Computed values

formula & space group & case & experiment & theory & result \\
\hline
Zr$_2$LaKS$_6$ & C2/m & - & - & r2SCAN meta-GGA & D$_{calc}$ 3.02 g/cm^3; cohesive energy per atom 5.34 eV/atom \\
GaPtTiLi & P4/nmm & - & - & r2SCAN meta-GGA & D$_{calc}$ 8.85 g/cm^3; formation energy with respect to competing phases 302 meV per atom; cohesive energy per atom 4.26 eV/atom; DOS at the Fermi level 0.31 per eV per atom \\
ReCoF$_6$ & R-3 & - & - & r2SCAN meta-GGA & D$_{calc}$ 5.80 g/cm^3; cohesive energy per atom 4.49 eV/atom \\
SnRh$_2$BaGe & P4/nmm & - & - & r2SCAN meta-GGA & D$_{calc}$ 7.76 g/cm^3; formation energy with respect to competing phases 22 meV per atom; cohesive energy per atom 4.73 eV/atom; DOS at the Fermi level 0.30 per eV per atom \\
CrScO$_4$ & I4$_1$/amd & - & - & r2SCAN+U & D$_{calc}$ 3.84 g/cm^3 \\
ordered Na$_{0.5}$Li$_{2.5}$P & R-3m & - & - & LAK & D$_{calc}$ 1.78 g/cm^3; formation energy with respect to competing phases 49 meV per atom \\
RhZr2Se6 & R-3 & - & - & r2SCAN meta-GGA & D$_{calc}$ 5.59 g/cm^3; formation energy with respect to competing phases 99 meV per atom; cohesive energy per atom 4.68 eV/atom; DOS at the Fermi level 0.47 per eV per atom \\
Sr$_2$KClF$_4$ & P4mm & - & - & r2SCAN meta-GGA & D$_{calc}$ 3.35 g/cm^3 \\
Ni$_2$MnP$_2$ & I4/mmm & - & - & r2SCAN+rVV10 & D$_{calc}$ 6.17 g/cm^3; cohesive energy per atom 4.54 eV/atom; DOS at the Fermi level 0.336 per eV per atom \\
SiPNCl$_6$ & P-1 & - & - & r2SCAN+D4 & D$_{calc}$ 2.13 g/cm^3; formation energy with respect to competing phases 110 meV per atom \\
ordered Lu$_2$W$_{1.5}$Mo$_{1.5}$O$_{12}$ & C2 & - & - & r2SCAN meta-GGA & D$_{calc}$ 7.25 g/cm^3; formation energy with respect to competing phases 4 meV per atom; cohesive energy per atom 6.48 eV/atom \\
SnCoKO$_4$ & P2/m & - & - & r2SCAN+U & D$_{calc}$ 4.72 g/cm^3; formation energy with respect to competing phases 22 meV per atom \\
MnFeGa & P63/mmc & - & - & r2SCAN meta-GGA & D$_{calc}$ 7.50 g/cm^3; formation energy with respect to competing phases 68 meV per atom; cohesive energy per atom 3.68 eV/atom; DOS at the Fermi level 0.22 per eV per atom \\
K$_4$Te$_3$ & P4/mmm & - & - & r2SCAN+rVV10 & D$_{calc}$ 3.12 g/cm^3; formation energy with respect to competing phases 141 meV per atom; cohesive energy per atom 2.57 eV/atom; DOS at the Fermi level 0.11 per eV per atom \\
MgCs$_3$F$_5$ & P6$_3$/mcm & non-spin-polarized & - & r2SCAN meta-GGA & D$_{calc}$ 4.59 g/cm^3; cohesive energy per atom 3.96 eV/atom \\
Ba3Pb5 & Cmcm & - & density 8.39 g/cm³ (Pu3Pd5 type, X-ray diffraction) & r2SCAN meta-GGA & D$_{calc}$ 8.04 g/cm^3; formation energy with respect to competing phases 5 meV per atom; cohesive energy per atom 3.20 eV/atom; DOS at the Fermi level 0.52 per eV per atom \\